At the DFT (r2SCAN) level, an O atom (bonded to 2 Ga and 1 Zn at 1.83 to 1.93 Å) in Ga-Zn-O in the amorphous phase (Ga:Zn at. ratio 1:1) (defect-free, melt-quenched sample 3) (remark: such values missed their lab check; a learned potential made the glass) shows a nuclear quadrupole coupling constant C_Q of ¹⁷O of 6.14 MHz and an EFG asymmetry parameter η of 0.37.

According to DFT (r2SCAN), an O atom (bonded to 3 In at 2.11 to 2.19 Å) (the lower in coupling of 2 such) in a-In2O3 (defect-free, melt-quenched sample 7) (remark: such values missed their lab check; a learned potential made the glass; the sign means little, as η is near 1) has a nuclear quadrupole coupling constant C_Q of ¹⁷O of 1.96 MHz and an EFG asymmetry parameter η of 0.93.